First-principles data

compound, case, method, remark, C_Q (e²qQ/h) of ⁷¹Ga [MHz], EFG tensor asymmetry
amorphous InGaZnO4 quenched at 270 K/ps, "Ga atom (bonded to 4 O; 3.00 Å from the defect) at interstitial H (charge +1; as a hydroxyl; nearest metals In at 2.6 Å, In at 2.7 Å, In at 2.8 Å, Ga at 2.8 Å and Zn at 2.9 Å)", r²SCAN, such values missed their lab check; a learned potential made the glass; includes a lasting rearrangement of the glass, 20.2, 0.73